Compound & Space group & Case & Functional & Remark & Result \\
\hline
RuAg6IrPd & Imm2 & - & TM & - & density of states within about 0.4 eV of the Fermi level 0.674 states/eV per atom; spin polarisation near the Fermi level -22.05 %; largest spin moment on one atom 1.521 μB \\
SnGe$_{3}$STe$_{3}$ & Pm & - & DFT (PBEsol) & - & lattice constant a 4.283 Å; lattice constant b 8.220 Å; lattice constant c 5.912 Å; density 5.997 g/cm³; mean distance to the nearest neighbour 2.709 Å; β of the conventional cell 91.25 ° \\
CaRuZn & C2/m & hafnium substituting for calcium, 1 in 12 & HISS & doubtful: the cells may differ in a second way, such as a distortion that only some of them made, so their differences needn't come from the stated change & density of states within about 0.4 eV of the Fermi level 0.363 states/eV per atom \\
pyrite PtN$_{2}$ & - & zinc substituting for nitrogen, 1 in 16 & rMS-RPBEl & doubtful: it includes the strain energy of another functional's geometry & substitution energy 4.51 eV \\
CaLaPt$_{4}$Sn$_{2}$ & P$\bar{6}$m2 & neutral lanthanum vacancy, 32-atom cell, from the pure elements & MACE-MPA-0 (machine-learned potential) & - & formation energy 4.35 eV \\
Hf4AlC3 & P63/mmc & - & r2SCAN meta-GGA & - & density of states within about 0.4 eV of the Fermi level 0.197 states/eV per atom \\
HfZrMoZn & P4mm & (110) surface, 9.5 Å film & DFT (PBEsol) & - & surface energy 2.05 J/m2 \\
AlB2-type VB2 & P6/mmm & neutral C interstitial, 24-atom cell & r2SCAN meta-GGA & - & density of states within about 0.4 eV of the Fermi level 0.343 states/eV per atom \\